Compound; Space group; Case; Functional; Remark; Result
gaseous AsMe2(NEt2); -; name: (diethylamino)dimethylarsine; CCSD(T)//ωB97X-D3(BJ); not checked against measurements; "vertical ionization energy 7.92 eV; adiabatic ionization energy 7.21 eV"
a-InZnO (In:Zn = 1:5); -; "O atom (bonded to 3 Zn; 3.21 Å from the defect) at an O vacancy (charge 0; the missing O was bonded to 4 Zn; nearest metals Zn at 1.6 Å, Zn at 1.7 Å, Zn at 1.8 Å, Zn at 2.0 Å and Zn at 3.4 Å)"; DFT-r2SCAN; "such values missed their lab check; a learned potential made the glass"; "quadrupole coupling C_Q of ¹⁷O 4.62 MHz; field-gradient asymmetry η 0.47"
HfZrO4; No. 7; La–Ta defect pair (LaHf–TaHf), polar orthorhombic phase, Hf and Zr in alternate (001) planes, charge -1, spin 1/2, about C1 symmetry, nucleus: O with 1 Ta at 2.09 Å, 2 Zr at 2.13 to 2.26 Å and 1 Hf at 2.27 Å, 2.09 Å from the atom with the most spin; r²SCAN on HSE06 geometries; in a test radical the isotropic part was over 25% off the all-electron value; "isotropic ¹⁷O hyperfine coupling a -0.24 MHz; axial ¹⁷O hyperfine coupling b (A∥ = a + 2b) -2.13 MHz"
the reaction Co(Me-amd)2* → Co(CH3NC(CH3)NCH2)(Me-amd)* + H* on Co/Si-terminated CoSi(100) precovered with 20.5 Co per nm²; -; 1.56 nm² cell, Me-amd: N,N'-dimethylacetamidinate; rev-vdW-DF2; "this method missed its lab check on clean surfaces' barriers; the clean surface was searched harder than the layer; it binds differently on the clean surface"; energy of the transition state less that on the clean surface, both relative to the gas -0.49 eV
non-crystalline SiO2 with 4.1 surface OH per nm²; -; "reaction O-H* + O-ZnCl* → (O)2Zn* + HCl (later ligand exchange; following O-H* + ZnCl2 → O-ZnCl* + HCl; the grafted Zn is bonded to one O and one OH of the surface), 1.45 nm² cell"; r²SCAN+rVV10; "one patch of a glass that a learned potential made; the saddle may be that of another motion"; "Bader charge of the reacting O atom at the transition state -1.50 e; Bader charge of the reacting H atom at the transition state 0.34 e; Bader charge of the reacting Zn atom at the transition state 1.34 e; Bader charge of the reacting Cl atom at the transition state -0.29 e"
monoclinic HfO2; No. 14; Sr–Ta defect pair (SrHf–TaHf), charge 0, spin 1/2, about C1 symmetry, nucleus: Sr with 7 O at 2.32 to 2.47 Å, part of the defect, 2.37 Å from the atom with the most spin; DFT-HSE06; the sign means little, as η is near 1; "quadrupole coupling eQVzz/h of ⁸⁷Sr 70.1 MHz; field-gradient asymmetry η 0.92"
V2AlC; No. 194; vacancy-mediated migration of W, on Al's site, paired with a vacancy of Al; optB86b-vdW on r²SCAN geometries; not checked against measurements; solute-vacancy binding energy (positive if they attract) -0.02 eV
Ru(dmbd)(CO)3(ads) → Ru(CO)3(ads) + dmbd(ads) on Ru(0001) bearing 7.5 CO per square nanometre; -; 1.59 nm² cell, dmbd: 2,3-dimethylbutadiene; rev-vdW-DF2; "this method missed its lab check on clean surfaces' barriers; the clean surface's value is doubtful; DFT didn't follow the whole path; an earlier saddle may be higher"; energy of the transition state less that on the clean surface, both relative to the gas 1.43 eV
β-Si3N4(0001) with 6.0 NH2/nm² and 6.0 NH/nm²; -; "band of the twist of NH2 bonded to Hf and N (mixed with the rock of NH2 bonded to Hf and N; bend of NH bonded to Hf and N; one mode per cell) at the reacting site after the step N-HfCl3* + N2H4 → N-HfCl2(NHNH2)* + HCl (earlier: HfCl4 binds at N-H and loses Cl as HCl), 1.5 nm² cell"; rev-vdW-DF2; "such values missed their lab check in r2SCAN+rVV10; the product may have lower forms"; harmonic wavenumber 1126 cm-1
m-ZrO2; -; C–C defect pair (CO–CO), charge +1, spin 1/2, on the O site with 3 Zr at a mean 2.09 Å and the O site with 3 Zr at a mean 2.09 Å, about C1 symmetry, nucleus: O with 4 Zr at 2.13 to 2.34 Å, 2.74 Å from the atom with the most spin; PBEsol on HSE06 geometries; -; "isotropic ¹⁷O hyperfine coupling a -4.15 MHz; axial ¹⁷O hyperfine coupling b (A∥ = a + 2b) -2.00 MHz; quadrupole coupling eQVzz/h of ¹⁷O -0.80 MHz; net spin on the atom (in its Voronoi cell) 0.016 electrons"
amorphous In-Ga-Zn oxide (In:Ga:Zn = 3:1:1); -; "In atom (bonded to 6 O; 3.26 Å from the defect) at interstitial H (charge -1; as a hydroxyl; nearest metals In at 2.7 Å, In at 2.7 Å, In at 2.7 Å, In at 2.8 Å and Ga at 3.1 Å)"; LAK on r²SCAN geometries; "such values missed their lab check, which had only other elements; a learned potential made the glass; metals trap two of the electrons, and in HSE06 such forms are almost never as stable as charge +1; includes a lasting rearrangement of the glass; the sign means little, as η is near 1"; quadrupole coupling C_Q of ¹¹⁵In 196 MHz
Ni(CO)4* → Ni(CO)3* + CO* on Si-terminated NiSi2(111) with 5.2 CH3 nm⁻² preadsorbed; -; 1.15 nm² cell; harmonic transition-state theory on optB88-vdW//rev-vdW-DF2; "the same calculation in rev-vdW-DF2 missed its lab check on clean surfaces' barriers; any barrier to entering the layer is left out; may be too fast, as any rise to the separated fragments isn't counted"; log10 of the reaction probability per collision from the gas (300 °C, if the layer doesn't block it) -6.6
gas-phase TS for protolytic formation of BCl2SCH3 from BCl3 and CH3SH with release of HCl; -; singlet path; ωB97X-D3(BJ); -; "H-Cl distance (forming bond) 1.53 Å; H-Cl Mayer bond order (forming bond) 0.49"
3C-SiC; F-43m; interstitial Mn, charge +1, no free-carrier scattering, 1e20 defects/cm³; PBEsol (partly with r²SCAN force constants) + T-matrix and Boltzmann transport; "the same calculation in r2SCAN missed its lab check on dopants that give free carriers; the defect's scattering is probably a little low"; "mean phonon-defect scattering rate (2 THz) 0.36 ns⁻¹; mean phonon-defect scattering rate (3 THz) 2.1 ns⁻¹; mean phonon-defect scattering rate (4 THz) 7.5 ns⁻¹; mean phonon-defect scattering rate (6 THz) 39 ns⁻¹; mean phonon-defect scattering rate (8 THz) 110 ns⁻¹; mean phonon-defect scattering rate (12 THz) 120 ns⁻¹"
N_O defect near the Al2O3-on-Al0.25Ga0.75N(0001) interface; -; 1.0 Å into the amorphous Al2O3 from interface 1, the Ga face, (0001), of Al0.25Ga0.75N against Al2O3, at a site bonded to 2 Al + 1 Ga; HISS; "one site in one model; the glass itself may hold the carrier; the defect moves or rebonds away from this site; includes a wider rearrangement of the stack; not converged with the cell's size; the same calculation in HSE06 missed its lab check"; transition level above valence band of Al0.25Ga0.75N (+5/+4) 0.17 eV
IrSi; No. 62; freestanding (001) thin film (t = 3.14 nm), 40 atomic layers, both faces Si-terminated and cut 0.89 Å above the next Ir layer; PBEsol on rescaled r²SCAN geometries; -; density of states at the Fermi level 0.389 states/(eV atom)